Simulation summary

* diplatinum silicide (Pt2Si) (I4/mmm), suspended (112)-oriented film, 0.81 nm in thickness,, number of atomic layers N = 4: DFT (r2SCAN) (remark: not checked against measurements) per-atom excess energy E_exc vs. bulk (0 K) 0.367 eV/atom, effective surface energy γ_eff at 0 K (excess energy per nominal area) 1.55 J/m2
* OH-functionalized amorphous SiO2 (4.1 groups/nm²), reaction (O)2Zr(NMe2)2* + H2O → (O)2Zr(NMe2)(OH)* + HNMe2 (co-reactant's ligand exchange; following O-H* + Zr(NMe2)4 → O-Zr(NMe2)3* + HNMe2 and then O-H* + O-Zr(NMe2)3* → (O)2Zr(NMe2)2* + HNMe2; the grafted Zr is bonded to two O and one OH of the surface), A_cell = 1.45 nm²: r2SCAN+rVV10 (remark: one patch of a glass that a learned potential made; charges from the smooth valence density) Bader atomic charge on the reacting Zr centre at the saddle point 2.53 e, Bader atomic charge on the reacting N centre at the saddle point -1.30 e
* a-InGaZnO4 with 6.9 surface OH sites per nm², band of the bend of OH bonded to Ga and In (mixed with the Si-O stretch of O bonded to Ga and Si; the higher in wavenumber of 2 such; one mode per cell) at the reacting site after the step O-SiH2(NHtBu)* + H2O → O-SiH2(OH)* + tBuNH2 (earlier: SiH2(NHtBu)2 binds at O-H and loses NHtBu as tBuNH2), 1.2 nm² per periodic cell: r2SCAN+rVV10 (remark: one small patch, and a learned potential made the glass; the product may have lower forms) contribution of the assigned motion to the band 51 %
* HCHO adsorbed on ethylbenzene-precovered Ru(0001) (1.3 PhEt/nm²), 1.59 nm² cell, PhEt: ethylbenzene: optB88-vdW//rev-vdW-DF2 (remark: the same calculation in rev-vdW-DF2 missed its lab check on clean surfaces) E_ad (negative = bound) -1.38 eV